Computed values

* rhombohedral Bi2Se3 [R-3m], interstitial C: DD-RSH-CAM dNN(C–Se) at q = +4 1.84 Å, dNN(C–Se) at q = +3 1.87 Å, dNN(C–Se) at q = 0 1.81 Å, dNN(C–Se) at q = -2 1.90 Å